First-principles data

We ran hybrid DFT (HSE06) on Va<sub>As</sub>-Va<sub>Al</sub> in cubic aluminum arsenide (most stable configuration of each charge state) (remark: it may have changed its form; not checked against measurements) and found that its formation energy relative to the unstrained crystal at -2% biaxial strain in the (001) plane, most stable orientation, defect charge +1, Fermi energy at the valence band edge is -61 meV.
When H<sub>i</sub>-Va<sub>Si</sub> in silicon-I (most stable configuration of each charge state) is calculated with hybrid DFT (HSE06) (remark: the spin is unsure; a charge isn't stable at this strain), the formation energy relative to the unstrained crystal at -2% biaxial strain in the (001) plane, most stable orientation, defect charge -1, Fermi energy at the valence band edge is -332 meV.
We ran hybrid DFT (HSE06) on H<sub>i</sub>-O<sub>P</sub> in cubic gallium(III) phosphide (most stable configuration of each charge state) (remark: it may have changed its form; not checked against measurements) and found that its formation energy relative to the unstrained crystal at -2% biaxial strain in the (001) plane, most stable orientation, defect charge 0 is -210 meV and its formation energy relative to the unstrained crystal at +2% biaxial strain in the (001) plane, most stable orientation, defect charge 0 is 61 meV.